Simulation summary

DD-PBE0 on HSE06 geometries predicts that S on Si's site next to interstitial N in diamond cubic Si (space group Fd-3m) (charge 0, spin 1/2, about Cs symmetry, nucleus: Si with 4 Si at 2.35 to 2.36 Å, 3.87 Å from the atom with the most spin) (remark: the cell is far too small for this state) has a Voronoi atomic spin population ρ of 0.009 electrons. PBEsol on HSE06 geometries predicts that substitutional cadmium on the gallium site adjacent to substitutional manganese on the gallium site in wurtzite GaN (charge 0, spin 3/2, about Cs symmetry, nucleus: Cd with 4 N at 2.16 to 2.26 Å, part of the defect, 3.21 Å from the atom with the most spin) has a Voronoi atomic spin population ρ of 0.004 electrons. HSE06 predicts that substitutional lanthanum on the hafnium site adjacent to substitutional magnesium on the hafnium site in ferroelectric orthorhombic HfO2 (charge 0, spin 1/2, about C1 symmetry, nucleus: Hf with 7 O at 2.02 to 2.25 Å, 4.59 Å from the atom with the most spin) (remark: the electron may be partly the host's own) has a Voronoi atomic spin population ρ of 0.002 electrons, a p-orbital spin population in the atom's PAW sphere of 0.001 electrons and a d-projected spin magnetization within the atom's PAW sphere of 0.001 electrons. r²SCAN on HSE06 geometries gives substitutional titanium on the silicon site adjacent to interstitial hydrogen in 4H-SiC (space group P63mc) (4H polytype, charge 0, spin 1/2, on the quasi-cubic site of Si, about Cs symmetry, nucleus: Si with 4 C at 1.88 to 1.91 Å, 3.39 Å from the atom with the most spin) (remark: this charge is never the stable one) a Voronoi atomic spin population ρ of 0.019 electrons. HSE06 gives substitutional strontium on the hafnium site adjacent to substitutional titanium on the hafnium site in ordered Hf0.5Zr0.5O2 (space group Pc) (polar orthorhombic phase, Hf and Zr in alternate (001) planes, charge -1, spin 1/2, about C1 symmetry, nucleus: Hf with 7 O at 2.03 to 2.27 Å, 2.08 Å from the atom with the most spin) (remark: this charge is never the stable one) a Voronoi atomic spin population ρ of -0.014 electrons, an atomic s spin population ρ_s (PAW sphere) of -0.001 electrons, a p-orbital spin population in the atom's PAW sphere of -0.001 electrons and a d-projected spin magnetization within the atom's PAW sphere of -0.014 electrons. DD-PBE0 on HSE06 geometries predicts that substitutional gallium on the silicon site adjacent to substitutional gallium on the silicon site in zinc-blende Si0.5Ge0.5 (space group F-43m) (an ordered alloy, charge -1, spin 1/2, about C2v symmetry, nucleus: Ge with 3 Si at 2.39 to 2.40 Å and 1 Ga at 2.45 Å, 3.92 Å from the atom with the most spin, mean of 2 alike) (remark: the cell is far too small for this state) has a Voronoi atomic spin population ρ of 0.046 electrons. DD-PBE0 on HSE06 geometries gives Pt on Zr's site in monoclinic ZrO2 (space group P21/c) (charge +1, spin 1/2, about C1 symmetry, nucleus: Zr with 7 O at 2.03 to 2.38 Å, 2.38 Å from the atom with the most spin) a Voronoi atomic spin population ρ of -0.006 electrons. PBEsol on HSE06 geometries gives substitutional yttrium on the aluminum site adjacent to the aluminum vacancy in wurtzite AlN (space group P63mc) (charge -1, spin 1, about Cs symmetry, nucleus: Al with 4 N at 1.86 to 1.90 Å, 1.86 Å from the atom with the most spin, mean of 2 alike) a Voronoi atomic spin population ρ of 0.002 electrons. PBEsol on HSE06 geometries predicts that substitutional gallium on the phosphorus site in zinc-blende InP (charge +3, spin 1/2, about Cs symmetry, nucleus: P with 4 In at 2.54 to 2.56 Å, 7.23 Å from the atom with the most spin, mean of 2 alike) (remark: this charge is never the stable one) has a Voronoi atomic spin population ρ of 0.018 electrons. r²SCAN on HSE06 geometries gives substitutional cobalt on the lanthanum site in A-La2O3 (charge +3, spin 5/2, about Cs symmetry, nucleus: La with 6 O at 2.33 to 2.63 Å, 3.56 Å from the atom with the most spin) (remark: a lower, rearranged state exists) a Voronoi atomic spin population ρ of 0.003 electrons. r²SCAN on HSE06 geometries gives substitutional aluminum on the yttrium site adjacent to the oxygen vacancy in C-type Y2O3 (charge -1, spin 1/2, on the Y site with 6 O at a mean 2.28 Å, about C1 symmetry, nucleus: Y with 5 O at 2.24 to 2.36 Å, with the most spin) a Voronoi atomic spin population ρ of 0.221 electrons. DD-PBE0 on HSE06 geometries predicts that Ga on Mg's site next to Ti on Mg's site in MgO (space group Fm-3m) (charge 0, spin 1/2, about C2v symmetry, nucleus: Ti with 6 O at 2.05 to 2.34 Å, part of the defect and with the most spin) (remark: this charge is never the stable one) has a Voronoi atomic spin population ρ of 1.013 electrons. DD-PBE0 on HSE06 geometries predicts that interstitial titanium in diamond-cubic Ge (at the measured lattice, charge +1, spin 3/2, about Td symmetry, nucleus: Ge with 4 Ge at 2.44 to 2.45 Å, 4.71 Å from the atom with the most spin, mean of 12 alike) has a Voronoi atomic spin population ρ of 0.006 electrons. HSE06 gives substitutional arsenic on the silicon site adjacent to substitutional gallium on the silicon site in alpha-quartz SiO2 (space group P3221) (charge +1, spin 1/2, about C1 symmetry, nucleus: Ga with 4 O at 1.75 to 1.94 Å, part of the defect, 1.94 Å from the atom with the most spin) (remark: HSE06, which gave the structure, may spread the hole too far) a Voronoi atomic spin population ρ of -0.007 electrons, an atomic s spin population ρ_s (PAW sphere) of -0.004 electrons, a p-orbital spin population in the atom's PAW sphere of -0.009 electrons and a d-projected spin magnetization within the atom's PAW sphere of 0.002 electrons. DD-PBE0 on HSE06 geometries gives substitutional zinc on the gallium site adjacent to interstitial hydrogen in zinc-blende GaP (space group F-43m) (charge -1, spin 1/2, about Cs symmetry, nucleus: P with 4 Ga at 2.36 to 2.38 Å, 2.38 Å from the atom with the most spin) (remark: this charge is never the stable one) a Voronoi atomic spin population ρ of 0.055 electrons. PBEsol on HSE06 geometries gives Se on As's site next to a vacancy of Ga in zinc-blende GaAs (space group F-43m) (charge -1, spin 1/2, about Cs symmetry, nucleus: Se with 3 Ga at 2.48 Å, part of the defect, 3.8 Å from the atom with the most spin) (remark: probably depends on the cell's size) a Voronoi atomic spin population ρ of 0.007 electrons.